First-principles data

Calculations on NaRb2 in P63/mmc, no. 194 with r2SCAN+rVV10 yield a density of 1.44 g/cm^3, an E_compound − E_competing phases of 62 meV/atom, an atomisation energy per atom of 0.87 eV/atom and a D(EF) of 0.64 per eV per atom.
With r2SCAN+rVV10, we obtain for Sn4Ni20CsTe8 in P4/mmm, no. 123 a density of 6.84 g/cm^3, an E_compound − E_competing phases of 21 meV/atom, an atomisation energy per atom of 4.27 eV/atom and a D(EF) of 0.51 per eV per atom.
With HSE06+D3, we obtain for CdLi2SiSe4 in I-42m, no. 121 a formation energy per atom of -0.95 eV/atom.
With r2SCAN, we obtain for Fe2Sn2Si in Cmme a formation energy per atom of 0.16 eV/atom.
With rev-vdW-DF2, we obtain for TiSi7As8S8 in P1, no. 1 a net magnetization of 0.00 μB/atom.
Calculations on NbZr3O in Pm-3m, no. 221 with r2SCAN yield a net magnetization of 0.00 μB/atom.
Calculations on hydrogen silsesquioxane in C2, no. 5 with r2SCAN+D4 yield a density of 2.07 g/cm^3. As measured, H2Si2O3 (R-3) has a density of 1.88 g/cm³ (293 K).
With r2SCAN, we obtain for Au2Ca6Si9 in Fmm2, no. 42 a mean atomic volume of 22.0 Å³/atom.